| compound | symmetry | system | functional | electronic density of states near the Fermi level (within about 0.4 eV) [states/eV per atom] |
|---|---|---|---|---|
| Hf2TaNbC4 | I4/mmm | Cl substituting for C (next to 4 Hf, 1 Nb and 1 Ta), 1 in 16 | PBEsol | 0.277 |
| ordered Ga0.4Al0.6 | R-3m, no. 166 | Pb atom occupying an Al lattice site (next to 6 Al and 6 Ga), 1-in-21 replacement | HSEsol | 0.326 |